DFT results

compound; space group; system; method; remark; average volume per atom [Å3/atom]
rhombohedral Sc2InAl2N5; R3m; under 1.5 GPa pressure; DFT (PBEsol); -; 10.3
cubic BaCaRuInO6; F-43m; -; rVV10; not the ground state; 13.8
tetragonal Pd2AuIn; P4_2/mmc; -; PET-OMat-S (machine-learned potential); -; 17.3
monoclinic ScRhCoSi2; C2; -; DFT (r2SCAN); -; 14.5